Computed values

Formula & Symmetry & System & Theory & Remark & Highest zone-center phonon frequency [cm-1] \\
\hline
cubic Cu$_{2}$P (copper phosphide) & Fm$\bar{3}$m, no. 225 & - & PBEsol & without LO-TO splitting & 292 \\
tetragonal Ta-Mo compound TaMo$_{7}$ & I4/mmm, no. 139 & - & PET-OMat-S (machine-learned potential) & without LO-TO splitting & 244 \\
K2CaCl4 & C2/m & +2% biaxial strain in the (010) plane, other dimensions held & r²SCAN & without LO-TO splitting & 235 \\
orthorhombic Ca-La-Ni-Cu compound CaLaNiCu & Amm2, no. 38 & uniaxially strained by -1.5% along [001] & r²SCAN & without LO-TO splitting & 178 \\
Ca2Sb2O7 & C2/m & - & r²SCAN & without LO-TO splitting & 851 \\
rhombohedral KLaTe$_{2}$ (potassium lanthanum telluride) & R$\bar{3}$m, no. 166 & - & PBEsol & without LO-TO splitting & 146 \\
tetragonal Ba$_{2}$IrO$_{4}$ (barium iridium oxide) & I4/mmm, no. 139 & - & PBEsol & without LO-TO splitting & 593 \\
cubic Cs$_{2}$TlInF$_{6}$ (cesium thallium indium fluoride) & Fm$\bar{3}$m, no. 225 & - & PBEsol & without LO-TO splitting & 482 \\
trigonal KCdSbCl$_{6}$ & P312, no. 149 & (0001) in-plane biaxial strain of -2% & SevenNet-0+D3(BJ) (machine-learned potential) & without LO-TO splitting & 251 \\
monoclinic SrPb$_{5}$Se$_{6}$ (strontium lead selenide) & C2/m, no. 12 & under 1.5 GPa pressure & PET-OMAD-S (machine-learned potential) & without LO-TO splitting & 149 \\
orthorhombic MgRh$_{3}$B (magnesium rhodium boride) & Amm2, no. 38 & - & HSE06 & without LO-TO splitting & 632 \\
V2Nb2CN3 & Amm2 & - & PBEsol & without LO-TO splitting & 657 \\